First-principles data

AuSn (P63/mmc), 1/3[11-20](0001) slip, slip between atomic layers separated by 1.40 Å / DFT (r2SCAN) (remark: not checked against measurements) / unstable SFE with out-of-plane relaxation only: 565 mJ/m² / normalized displacement at the GSFE curve maximum, with atoms relaxed only normal to the fault plane: 0.5 / theoretical shear strength from the maximum slope of the γ-surface slip path, with relaxation only perpendicular to the slip plane: 6.13 GPa
the reaction Ru(EtCp)2* → Ru(EtCp)* + (EtCp)* on Ru(10-11) / optB88-vdW//rev-vdW-DF2 (remark: the same calculation in rev-vdW-DF2 missed its lab check; the saddle is mainly another motion than the bond's breaking) / activation energy from the adsorbed reactant: 1.33 eV / transition-state energy relative to the gas-phase reactant: -0.28 eV